compound  system  functional  remark  soft-mode frequency along the a axis [cm^-1]  soft-mode frequency along the b axis [cm^-1]  polar soft-mode frequency ωSM along c [cm^-1]  soft-mode fraction of the ionic dielectric constant along a  soft-mode share of the b-axis lattice permittivity  ratio of the soft-mode dielectric strength to the ionic permittivity along c
TiO₂:Al (rutile, 2 Al_Ti + 1 V_O in 12 f.u.)  one quasi-random supercell, fully relaxed lattice, P1 symmetry, parent rutile axes a ≤ b  DFT (PBEsol)  the same calculation in r2SCAN+rVV10 missed its lab check; the cell is polar, so this may be a frozen ferroelectric's response; undoped rutile TiO2 comes out much too soft  46  46  72  0.51  0.55  0.29
perovskite SrTiO₃:Hf (1 Hf_Ti per 4 f.u.)  (111)-oriented P1 film, misfit strain um = -2%, pseudocubic lattice vectors ordered a ≤ b ≤ c  r²SCAN+rVV10  this method missed its lab check; for one orientation of the dopants; the cell is polar, so this may be a frozen ferroelectric's response; r2SCAN+rVV10 missed a lab check of how strain shifts anatase's soft mode; omits the quantum motion that keeps real SrTiO3 non-polar  64  64  139  0.56  0.58  0.21
perovskite-type BaTiO₃ with 2 Y on the Ti sublattice and 1 vacancy on the O sublattice per 8 formula units  minimum-energy configuration among those sampled, fully optimized, P1 symmetry, a ≤ b ≤ c in pseudocubic notation  DFT (PBEsol)  the same calculation in r2SCAN+rVV10 missed its lab check  145  138  133  0.08  0.09  0.10
anatase TiO₂ co-doped with 1 Al on Ti and 1 F on O sites per 16 formula units  lowest-energy configuration found, zero stress, space group Pm, axes of the ideal anatase cell with a ≤ b  r²SCAN+rVV10  this method missed its lab check  257  204  322  0.39  0.18  0.14
rutile cell of 8 TiO₂ formula units with substitution of 1 Al for Ti and 1 F for O  most stable configuration found, (101)-oriented film pseudomorphic on MoO₂, P1 symmetry, axes of the ideal rutile cell  r²SCAN+rVV10  this method missed its lab check; functionals disagree on how polar it is; for one orientation of the dopants; the cell is polar, so this may be a frozen ferroelectric's response; r2SCAN+rVV10 missed a lab check of how strain shifts anatase's soft mode; undoped rutile TiO2 comes out much too soft  61  61  81  0.11  0.69  0.44
anatase TiO₂ co-doped with 2 Al on Ti and 2 F on O sites per 8 formula units  most favorable arrangement found, P2221 symmetry, no external stress, a ≤ b in the ideal anatase frame  r²SCAN+rVV10  this method missed its lab check  245  245  299  0.14  0.14  0.26
TiO₂:Al (rutile, 2 Al_Ti + 1 V_O in 8 f.u.)  lowest-energy arrangement considered, +1% biaxial epitaxial strain, (110) film, space group Cm, No. 8, ideal rutile axes ordered a ≤ b  DFT-LDA  the same calculation in r2SCAN+rVV10 missed its lab check; the cell is polar, so this may be a frozen ferroelectric's response; r2SCAN+rVV10 missed a lab check of how strain shifts anatase's soft mode; undoped rutile TiO2 comes out much too soft  127  127  111  0.17  0.17  0.70
periodic (001) heterostructure of alternating B1-phase MgO and BeO layers  period of 7 + 1 cation layers, stress-free P21 structure, a ≤ b in pseudocubic notation  DFT (PBEsol)  the same calculation in r2SCAN+rVV10 missed its lab check; functionals give different space groups  386  383  246  0.71  0.68  0.30
periodic (001) heterostructure of alternating B1-phase SrO and BaO layers  2/1 cation-plane stacking, stress-free, I4/mmm, pseudocubic a ≤ b  DFT (PBEsol)  the same calculation in r2SCAN+rVV10 missed its lab check  136  136  87  0.85  0.85  0.93
anatase-phase TiO₂ with 1 Mg substituted for Ti and 2 H inserted interstitially in a cell of 16 formula units  most favorable arrangement found, P1 symmetry, no external stress, a ≤ b in the ideal anatase frame  DFT-LDA  the same calculation in r2SCAN+rVV10 missed its lab check  257  256  339  0.25  0.21  0.64
TiO₂:Ba (rutile, 1 Ba_Ti + 1 V_O in 12 f.u.)  lowest-energy arrangement identified, zero stress, space group P1, ideal rutile cell setting with a ≤ b  DFT-LDA  the same calculation in r2SCAN+rVV10 missed its lab check; the rutile cell is probably only metastable; the rutile cell is partly reconstructed; the rutile cell can't hold a distortion that may lower it; the cell is polar, so this may be a frozen ferroelectric's response; undoped rutile TiO2 comes out much too soft  168  168  96  0.21  0.12  0.15
Sr-site co-substituted SrTiO₃ perovskite (1 Bi + 1 Li, 8-f.u. cell)  lowest arrangement found, stress-free, space group Pmm2, pseudocubic axes a ≤ b ≤ c  DFT-LDA  the same calculation in r2SCAN+rVV10 missed its lab check; the cell is polar, so this may be a frozen ferroelectric's response; its symmetry isn't settled; omits the quantum motion that keeps real SrTiO3 non-polar  -9  64  39  0.92  0.16  0.50
rutile TiO2  (001) film at +3% biaxial strain, space group I-4, the ideal rutile cell's axes a ≤ b  r²SCAN+rVV10  this method missed its lab check; r2SCAN+rVV10 missed a lab check of how strain shifts anatase's soft mode; undoped rutile TiO2 comes out much too soft  114  114  145  0.52  0.52  0.93
perovskite-type SrTiO₃  (110) film clamped to the lattice of SrIrO3, space group Cc, pseudocubic axes a ≤ b  r²SCAN+rVV10  this method missed its lab check; the cell is polar, so this may be a frozen ferroelectric's response; its symmetry isn't settled; r2SCAN+rVV10 missed a lab check of how strain shifts anatase's soft mode; omits the quantum motion that keeps real SrTiO3 non-polar  39  26  26  0.52  0.10  0.21
perovskite SrTiO3 with 1 Zr for Ti in 4 formula units  (001) film clamped to the lattice of SrRuO3, space group P1, pseudocubic axes a ≤ b  DFT-LDA  the same calculation in r2SCAN+rVV10 missed its lab check; functionals give different space groups; for one orientation of the dopants; the cell is polar, so this may be a frozen ferroelectric's response; r2SCAN+rVV10 missed a lab check of how strain shifts anatase's soft mode; omits the quantum motion that keeps real SrTiO3 non-polar  85  37  170  0.39  0.12  0.16
anatase TiO2 with 2 Zn for Ti and 2 O vacancies in 8 formula units  lowest arrangement found, stress-free, space group P21, the ideal anatase cell's axes a ≤ b  DFT (PBEsol)  the same calculation in r2SCAN+rVV10 missed its lab check; the anatase cell is probably only metastable; the anatase cell is partly reconstructed  427  95  231  0.14  0.25  0.13